Calculated properties

With LAK on r²SCAN geometries, we obtain for an In atom (bonded to 5 O; 3.10 Å from the defect) at an O vacancy holding one H (charge +1; as H on metal; the missing O was bonded to 1 Ga and 2 Zn; nearest metals Ga at 1.8 Å, Zn at 2.1 Å, Zn at 2.8 Å, In at 3.1 Å and Ga at 3.7 Å) in low-density a-InGaZnO₄ (ρ = 4.75 g/cm³) (remark: such values missed their lab check, which had only other elements; a learned potential made the glass) a QCC C_Q for In-115 of -136 MHz.